a-In-Ga-O (cation ratio In:Ga = 2:1), O atom (bonded to 1 In and 3 Ga; 3.63 Å from the defect) at interstitial H (charge +1; as a hydroxyl; nearest metals In at 2.3 Å, In at 2.6 Å, In at 2.7 Å, In at 2.7 Å and Ga at 3.0 Å); HSE06 on r2SCAN geometries (remark: such values missed their lab check; a learned potential made the glass); ¹⁷O C_Q 2.62 MHz
bilayer of α-In2Se3-type Al2Se3 (fourfold side up) on α-In2Se3-type Al2Se3 (fourfold side down) in AbBcA AcBbA stacking, stacking written from the bottom layer up, anion sites capitalized; LDA (remark: not checked against measurements); stacking energy with respect to AbBcA BaCcB 58.06 meV per unit cell; van der Waals gap (distance between facing atomic planes) 3.835 Å
Er/Ta co-substituted rutile TiO2 (1 Er and 1 Ta per 16 f.u., each replacing one Ti), most stable of the configurations tested, unstressed, monoclinic Cm, axes as in ideal rutile with a ≤ b; LDA (remark: the same calculation in PBEsol on the r2SCAN+rVV10 structure missed its lab check; the rutile cell can't hold a distortion that may lower it); high-frequency dielectric constant along a 7.06; ε_∞ (E ∥ b) 7.06; high-frequency dielectric constant along c 8.31
P diffusion along the coincidence interface of Ru(0001) with Si-terminated 3C-SiC(111), matched at 4:3 surface cells, rotated by 30°, SiC strained by 1.4% and 1.4%; r²SCAN (remark: this method missed its lab check; an idealized interface); energy of substitutional P relative to the lowest-energy P configuration there 0.00 eV; energy of the P–vacancy complex on Ru sites above the most stable P configuration there 1.55 eV; relative energy of the P interstitial or interstitialcy, referenced to the most stable P state there 1.64 eV
GaN(10-10), with one F on each top Ga and one H on each top N, reacted HfCl4 (turned into Cl4FHf (with F from the slab, on F and Ga)), coverage = 1.01/nm2; r2SCAN on r2SCAN+rVV10 geometries (remark: other products may be lower); adsorbate-induced vacuum level shift relative to the adsorbate-free surface 0.75 eV
gas-phase reaction CoHF → Co + HF; transition-state theory on CCSD(T)//PBE0-D3(BJ) (remark: not checked against measurements; a large T1 diagnostic; the program warned about an electronic state); log10 of the high-pressure-limit rate constant in s⁻¹ at 200 °C -12.1; log10 of the high-pressure-limit rate constant in s⁻¹ at 300 °C -7.5; log10 of the high-pressure-limit rate constant in s⁻¹ at 400 °C -4.4
GeS2 (amorphous), reaction S-S + CH3OH → S-OCH3 + H-S of one molecule with one S-S bond, typical homopolar bond of 2.05 Å, target S with 1 S and 1 Ge neighbours, departing S with 1 S and 1 Ge neighbours, making 101° with the bond; r2SCAN+rVV10 (remark: not checked against measurements; a learned potential made the glass); pre-reaction complex (PRC) formation energy from the free gas molecule and the empty glass host -0.29 eV
slab model of the orthorhombic Pca21 Hf0.5Zr0.5O2 (101) surface (free-standing, 8 cation layers), polar axis along c, alternating Hf and Zr planes, 1 OH⁻ adsorbed on the positive surface and 1 H⁺ on the negative surface per 37 Å² cell; r2SCAN+rVV10 (remark: not checked against measurements; the bare film is only metastable; sensitive to the arrangement of H); change in ionization potential relative to the bare film (from the bulk VBM, averaged over both surfaces) -0.45 eV
a-InGaZnO (In:Ga:Zn = 10:1:1), 13 non-hydroxyl O atoms (those within 4 Å of the defect) at interstitial H (charge -1; as a hydroxyl; nearest metals Ga at 2.7 Å, Zn at 2.7 Å, In at 2.8 Å, In at 3.0 Å and In at 3.2 Å); r²SCAN (remark: not checked against measurements; a learned potential made the glass; it may ionize in a larger cell; metals trap two of the electrons, and in HSE06 such forms are almost never as stable as charge +1; includes a lasting rearrangement of the glass; without the cell's charged background, about 0.2 eV higher per unit of positive charge); site-averaged initial-state O 1s CLBE shift relative to the same sites without the defect -0.05 eV
reaction Ni(EtCp)2(g) + 5 CH3CH2OH(g) → Ni(s) + 5 CH3CHO(g) + 7 C2H4(g); optB88-vdW//rev-vdW-DF2 (remark: this method missed its lab check, putting depositions too far uphill); ΔE_elec of reaction 5.35 eV; reaction free energy at 200 °C with each gas at 1 bar -0.26 eV; reaction free energy at 300 °C with each gas at 1 bar -1.26 eV; reaction free energy at 400 °C with each gas at 1 bar -2.25 eV
amorphous Ga-Zn oxide (Ga:Zn = 2:1), Zn atom (bonded to 5 O; to 4 O without the defect; 2.62 Å from the defect) (the higher in coupling of 2 such) at interstitial H (charge +1; as a hydroxyl; nearest metals Ga at 2.3 Å, Zn at 2.6 Å, Zn at 2.6 Å, Ga at 3.0 Å and Zn at 3.3 Å); HSE06 on r2SCAN geometries (remark: such values missed their lab check; a learned potential made the glass); C_Q (e²qQ/h) of ⁶⁷Zn 33.6 MHz
MoO2I2* → MoOI2* + O* on Mo(110) precovered with 5.3 I/nm², supercell area of 1.12 nm²; r2SCAN+rVV10//rev-vdW-DF2 (remark: the same calculation in rev-vdW-DF2 missed its lab check on clean surfaces' barriers; the barrier may be too high, as the path starts above the reactants' lowest state; the layer rearranges into a higher form than its reference, and a lower one may exist); E_TS relative to the gas-phase reactant -2.62 eV; change in transition-state energy from the clean surface, with both energies relative to the gas 3.93 eV
4H-SiC (space group P63mc), B on C's site next to Ge on Si's site, 4H polytype, charge 0, spin 1/2, on the hexagonal site of Si and the quasi-cubic site of C, about C1 symmetry, nucleus: C with 3 Si at 1.88 to 1.89 Å and 1 Ge at 1.99 Å, 3.16 Å from the atom with the most spin; r2SCAN on HSE06 geometries (remark: in a test radical the isotropic part was over 25% off the all-electron value); isotropic ¹³C hyperfine coupling constant 22.0 MHz; axial component b of the carbon-13 hyperfine tensor (A∥ = a + 2b) 12.1 MHz
aqueous cleavage of the Si-N bond of SiCl(OH)2-NHSiH3 (a cluster model of nitride with leftover Cl) by water (helped by NH3), associative pathway, 3 additional explicit waters, etchant concentration 1 mol/L; PBE0-D3(BJ)/SMD//B3LYP-D4 (remark: this method missed its lab check); Gibbs free energy of the product complex relative to the separated reactants at 25 °C -30.7 kJ mol⁻¹
IrSi (space group Pnma), beryllium diffusion by exchange with a vacancy, Si sublattice, paired with V_Si, lattice parameters b < a < c; PBEsol on r2SCAN geometries (remark: not checked against measurements; activation energies built on it missed their lab check); E_m along [010] 0.81 eV; upper bound on the barrier to 3D long-range migration, E_m 1.53 eV; highest saddle-point energy for solute jumps, relative to the most stable solute–vacancy pair 0.77 eV
clean rutile-SnO2(110) slab, F atom (in F5Mo; bonded to Mo, and to Sn of the surface) of reacted MoF6 (split into F5Mo (on O and Sn) and F (on Sn)), coverage = 0.78/nm2; r2SCAN ΔSCF on r2SCAN+rVV10 geometries (remark: not checked against measurements; other products may be lower); F 1s CLS in the initial-state approximation, relative to F bonded to Mo in isolated MoF6 molecules -0.07 eV
first transition state in the aqueous cleavage of the Si-N bond of Si(OH)3-NHSi(OH)3 (a cluster model of silicon nitride) by F⁻ with NH4⁺, 3 further explicit waters, etchant at 1 mol/L, its parts already together, associative path; at this point: Si-F forms; ωB97M-V/SMD//B3LYP-D4; Si–N(leaving group) Wiberg bond index 0.76; IAO atomic charge at the Si centre 1.87 e; partial charge on the leaving nitrogen from intrinsic atomic orbital analysis -1.22 e; Wiberg bond order of the Si–F bond being formed 0.21
dissociation of adsorbed CCHCHCHCO into adsorbed CCHCHCHC and O on Rh(100); rev-vdW-DF2 (remark: this method missed its lab check); forward activation barrier from the adsorbed reactant 0.95 eV
clean InP(001)-2×4 with mixed dimers, reaction CCl4(g) → CCl3* + Cl* (dissociative adsorption; CCl3 goes to the P atom and Cl to the In atom) at the two atoms of one dimer (bare In and bare P), 2.77 nm² cell; HSE06-D3(BJ)//r2SCAN+rVV10 (remark: not checked against measurements); adsorption energy of the reactant before it reacts (negative values mean binding) -0.50 eV; ΔE_rxn from the separated reactants to the product -2.56 eV
Al_Zr–V_O complex at the 180° (010) domain wall in orthorhombic Pca2_1 ZrO2, wall propagation by O passage through the cation plane, tetragonal mode flipped with zero polar-layer shift (local Pbca stacking), total defect charge +1, sites (0, 0, 0) and (-0.25, -0.25, -0.25) of the nonpolar prototype cell, 3-fold O site, areal pair density 1/(54 Å²); HSE06 on r2SCAN+rVV10 geometries (remark: not checked against measurements; the defect partly reverses its neighbours; the defect changes its form as the wall passes; a layer can be half reversed, so the wall's places are only nominal; a lower form, in which an atom hops or much of the host moves, isn't counted; uncorrected for its images' field, which can attract the wall); activation energy for the domain wall to step through the defect (easier direction) 0.460 eV; barrier to the wall stepping through the defect in the less favorable direction 0.575 eV; overall barrier to wall passage through the defect, lower-barrier direction 1.130 eV; maximum cumulative energy rise as the domain wall passes the defect, harder direction 1.489 eV
polar orthorhombic (Pca21) HfO2 with La on 6.25% of the cation sites and Ta on 6.25% of the cation sites, (001) film at 0% biaxial strain, one quasi-random Hf28La2Ta2O64 cell; r2SCAN+rVV10; mean anion polar displacement (fluorite reference) 0.279 Å
beta-Si3N4, Ti_Si-Mg_Si associate, μ_tot(q = -2) = 0 μB, μ_tot(q = -3) = 1 μB; DD-r2SCAN (remark: the pair isn't bound at some charges); ΔQ (-2/-3) 1.01 amu^½ Å; peak atomic displacement for the -2/-3 charge-state pair 0.10 Å
C on O's site with added F near the interface of amorphous SiO2 on amorphous InGaZnO4, 1.7 Å into the amorphous InGaZnO4 from interface 1; r²SCAN (remark: one site in one model; the passivant doesn't stay bonded at the defect; includes a wider rearrangement of the stack; not checked against measurements); energy released on binding a free F atom, with the defect in charge state 0 both before and after 4.13 eV; energy released on binding a free F atom, with the defect in charge state -1 both before and after 4.10 eV
reaction Ni(acac)* → Ni(CH3C(O)CHC(CH2)O)* + H* on Si-terminated NiSi2(111), acac: acetylacetonate; RPBE//rev-vdW-DF2 (remark: the barrier may be too low, as DFT didn't follow the whole path); forward activation barrier from the adsorbed reactant 0.79 eV
Si-H bond scission in Si(SiH3)2(OH)-H by F⁻ and NH4⁺ in aqueous solution (model of silicon), 1 M pre-complexed etchant, +3 explicit H2O, associative route; PBE0-D3(BJ)/SMD//B3LYP-D4 (remark: this method missed its lab check); free energy of activation ΔG_act (25 °C, max. rise from reactants or any prior minimum) 64.1 kJ mol⁻¹; common logarithm of the transition-state theory (TST) rate per bond per second with 1 molar pre-associated etchant at 25 °C 1.6
pristine MgO(100), ordered monolayer of the thiol C4H10S (R-SH → RS* + H*, R = butyl, H* on a surface anion), packing density 3.25 molecules/nm², 2 per supercell; optB88-vdW on rev-vdW-DF2 geometries (remark: not checked against measurements; protons moved, so the layer isn't quite the equation's product); SAM formation energy per molecule vs the unfunctionalized surface and gas-phase precursor (negative if exothermic) -0.97 eV
fluorine-passivated Si(100)-2×1 surface with a single F on every dimer atom, surface F atom (bonded to Si, and to Ta of the adsorbate; 0.2 Å above the adsorbate-free surface's top heavy atom) beside intact adsorbed Ta(NMe2)5, coverage = 0.85/nm2; PBEsol ΔSCF on r2SCAN+rVV10 geometries (remark: its lab check passed, but had no case like this; at best metastable, as a reacted form is lower); BE(F 1s) relative to E_vac of the surface prior to adsorption (single-line experimental calibration) 690.60 eV
Pd2Al3 (space group P-3m1), free-standing 3.1 nm thick (0001) film, 30 atomic planes, both surfaces ending in Al 1.02 Å above the adjacent Pd plane as cut; r²SCAN (remark: not checked against measurements); per-atom excess energy E_exc vs. bulk (0 K) 0.102 eV atom⁻¹; surface excess energy based on nominal area at 0 K 1.59 J/m^2
AlSb (space group F-43m), Ga on Al's site at the Sb core of the 30° Shockley partial, Burgers vector 1/6⟨112⟩, line along ⟨110⟩, glide plane (111), core structure: glide set, with its core atoms paired along the line, one defect per 17.5 Å of line; r²SCAN (remark: this method missed its lab check in Si); defect–dislocation interaction energy, attraction counted as positive, Fermi energy 0.14 eV above the valence band edge 0.03 eV; defect–dislocation interaction energy, attraction counted as positive, Fermi energy 0.78 eV above the valence band edge 0.03 eV
N-terminated ε-TaN(10-11) with one Ta atom 0.6 Å below the surface replaced by Ga, Ga displaced from the lattice site after relaxation; r2SCAN+rVV10 on rescaled rev-vdW-DF2 geometries (remark: the same calculation in rev-vdW-DF2 missed its lab check on pure metals); substitution energy of Ga for Ta (Ga referenced to gas-phase GaH3 minus 3/2 H2, Ta to solid Ta) -0.12 eV; segregation energy ΔE_seg referenced to a like site 3.7 Å beneath the surface (negative values favour this site) -3.01 eV
Ti5Si3 (space group P63/mcm), S trapped at a vacancy of Ti, the lowest of the inequivalent Ti sites, S next to 5 Ti, including the vacancy's formation, S taken from S2 gas, removed Ti referred to the pure element; PBEsol on rescaled r2SCAN geometries (remark: not checked against measurements; a site further from the vacancy may bind it more); dissolution energy neglecting zero-point vibrations -0.58 eV; solution energy including r2SCAN zero-point energy -0.54 eV
Hf0.5Zr0.5O2/SiO2 on a (001)-oriented silicon substrate, Hf atom (bonded to 1 H at 2.00 Å and 6 O at 2.06 to 2.28 Å; bonded to the added H; 4.8 Å into the amorphous Hf0.5Zr0.5O2 from the SiO2/Hf0.5Zr0.5O2 interface nearest the channel's upper face) at interstitial H (charge -1; 4.4 Å into the amorphous Hf0.5Zr0.5O2 from the SiO2/Hf0.5Zr0.5O2 interface nearest the channel's lower face) in a stack; r2SCAN ΔSCF on HSE06 geometries (remark: atoms' shifts narrowly missed their lab check; one small model of the interface; includes a wider rearrangement of the stack; a final state kept from drawing electrons into an empty level; the frozen core made Hf's shifts 21% too large in test molecules; not converged with the cell's size); Hf 4f binding energy shift relative to the average inside the defect-free amorphous Hf0.5Zr0.5O2 -0.18 eV